Computed values

r2SCAN gives P_i in HfN2Zr (R-3m, No. 166) a change of the cell's net moment with one P atom added of 0.00 μB.
r2SCAN predicts that P_i in C2NZr3 (P-3m1, No. 164) has a change of the cell's net moment with one P atom added of 0.00 μB.
r2SCAN predicts that P_i in CaGdO2 (R-3m, No. 166) has a change of the cell's net moment with one P atom added of 0.68 μB.
r2SCAN gives P_i in CGaZr2 MAX phase a change of the cell's net moment with one P atom added of 0.00 μB.
r2SCAN gives P_i in Hf5N6Sc (C2/m, No. 12) a change of the cell's net moment with one P atom added of 0.00 μB.
r2SCAN predicts that P_i in Cu5Ge2 (Cmcm, No. 63) has a change of the cell's net moment with one P atom added of 0.00 μB.
r2SCAN predicts that interstitial P in Ni5Ge2 (P63cm) has a change of the cell's net moment with one P atom added of 0.00 μB.